First-principles data

Compound	Space group	Case	Theory	Remark	ΔP_min, lowest principal value of the transition-state elastic dipole tensor less the orientational average of the ground-state one (P > 0 for expansion) [eV]	Intermediate principal component of the activation elastic dipole, saddle point minus orientation-averaged ground state (positive if it expands the crystal) [eV]	Maximum eigenvalue of the elastic dipole difference P_saddle − ⟨Pgs⟩, with ⟨ ⟩ the average over orientations (positive = expansive) [eV]
zinc-blende BAs	-	C_i migration, path: the lowest for long-range travel, charge -2	DFT (r2SCAN)	an unconfirmed saddle; not checked against measurements	-11.0	0.0	10.4
GaP	-	vacancy-mediated Sn diffusion on the Ga sublattice, path: the lowest for long-range travel, charge -2	hybrid DFT (HSE06)	a rival form or path lies close; not checked against measurements	-4.2	0.0	5.5
monoclinic ZrO2	-	Pd_i migration, path: the lowest for long-range travel within one plane, charge +2	hybrid DFT (HSE06)	not checked against measurements	-7.4	9.3	29.3
Nb	-	vacancy-mediated Sn diffusion on the Nb sublattice, path: the lowest for long-range travel	RPBE	a rival form or path lies close; an unconfirmed saddle; the same calculation in PBEsol missed its lab check	-3.4	1.6	3.3
HfSiO4	I41/amd	Al migration by the interstitial mechanism, path: the lowest for long-range travel, charge +1	DFT-PBEsol	a rival form or path lies close; not checked against measurements	-12.4	-1.5	7.7
CdTe	-	Cu_i migration, path: the lowest for long-range travel, charge +1	DFT (r2SCAN)	a rival form or path lies close; not checked against measurements	-1.8	-1.7	1.5
C	Fd-3m	vacancy-mediated Sb diffusion on the C sublattice, path: the lowest for long-range travel, charge -1	DFT-PBEsol	depends on the cell's size; the same calculation in r2SCAN missed its lab check	-26.7	28.5	47.3
rutile SnO2	P42/mnm	Au migration by the interstitial mechanism, path: the lowest for long-range travel along one line, charge +1	hybrid DFT (HSE06)	not checked against measurements	-4.2	-4.2	-1.2
Si2N2O	Cmc21	Cr migration by the interstitial mechanism, path: the lowest for long-range travel along one line, charge +2	hybrid DFT (HSE06)	a rival form or path lies close; the supercell may bias an open shell's anisotropy; not checked against measurements	-2.7	1.1	1.1
MgO	Fm-3m	Au migration by the interstitial mechanism, path: the lowest for long-range travel, charge +1	DFT-PBEsol	not checked against measurements	-2.8	0.8	3.4
α-BeO	-	vacancy-mediated Ga diffusion on the Be sublattice, path: the lowest for long-range travel within one plane, charge -1	DFT-PBEsol	a rival form or path lies close; not checked against measurements	-1.9	0.3	11.3
GaAs	-	S_i migration, path: the lowest for long-range travel, charge 0	hybrid DFT (HSE06)	the same calculation in r2SCAN missed its lab check	-5.3	4.0	5.7
fluorite CaF2	-	vacancy-mediated Ti diffusion on the Ca sublattice, path: the lowest for long-range travel, charge 0	DFT (r2SCAN)	a rival form or path lies close; not checked against measurements	-3.9	4.3	11.9
hexagonal La2O3	-	Pd_i migration, path: the lowest for long-range travel within one plane, charge 0	hybrid DFT (HSE06)	a rival form or path lies close; not checked against measurements	-4.4	-4.3	-0.6
rock-salt TaC	Fm-3m	vacancy-mediated In diffusion on the Ta sublattice, path: the lowest for long-range travel	RPBE	a rival form or path lies close; not checked against measurements	5.2	9.0	32.4
c-BN	-	Ta_i migration, path: the lowest for long-range travel, charge +2	DFT-PBEsol	not checked against measurements	-28.1	15.0	19.1
zinc-blende SiGe	-	interstitial vanadium diffusion, an ordered alloy, path: the lowest for long-range travel, charge 0	DFT-PBEsol	a change of spin could lower the barrier; not checked against measurements	4.9	6.6	8.2
zinc-blende AlAs	F-43m	Hf migration by the vacancy mechanism, path: the lowest for long-range travel, on Al's site, paired with a vacancy of Al, charge -2	DFT (r2SCAN)	not checked against measurements	-2.8	2.8	6.6
alpha-quartz GeO2	-	Hf_i migration, path: the lowest for long-range travel along one line, charge +4	DFT-PBEsol	a rival form or path lies close; not checked against measurements	-4.1	-1.8	6.9
CuAu-type InGaAs2	-	Pd_i migration, an ordered alloy, path: the lowest for long-range travel within one plane, charge 0	DFT (r2SCAN)	a rival form or path lies close; not checked against measurements	-0.1	1.5	3.8